Calculated properties

## Hf4AlC2As (P-6m2)
MACE-MPA-0 (machine-learned potential) results
elastic tensor component C44: 108.5 GPa
Poisson's ratio from the Hill-averaged bulk and shear moduli: 0.243
polycrystalline longitudinal elastic wave velocity v_l: 5.004 km/s
v_t (polycrystal): 2.914 km/s
Debye temperature from elastic wave velocities: 380.0 K

## Hf2Zr2Al3 (P6/mmm)
MACE-MPA-0 (machine-learned potential) results
lowest zone-center optical phonon frequency (negative if imaginary): 56.73 1/cm

## Y3GaO6 (Cmc21), uniaxial ε_[100] = +2.4%, ε_⊥ = 0
r²SCAN results
conduction-band effective mass: 0.48 m_e

## GePBr (P63mc), at 2 GPa
r2SCAN+D3(BJ) results
volume: 21.9 Å³ per atom

## MgLaCu2 (Fm-3m)
HISS results
electronic DOS in a window of about ±0.2 eV centered on the Fermi energy: 0.709 states/eV per atom
mean Fermi speed: 5.081 10⁵ m/s

## AmOI, sheet
PBEsol results
lowest zone-center optical phonon frequency (negative if imaginary): 50.77 1/cm

## rhombohedral perovskite lanthanum aluminate, under +1.5% shear between [0001] and [11-20]
PBEsol results
directional harmonic mean hole mass ⟨1/m_h*⟩⁻¹: 1.521 m_e
median energy of optical transitions: 8.836 eV
strain energy: 0.843 meV/atom
shearing stress: 1.742 GPa

## CaCdPH (P63mc)
SevenNet-l3i5 (machine-learned potential) results
K_0: 53 GPa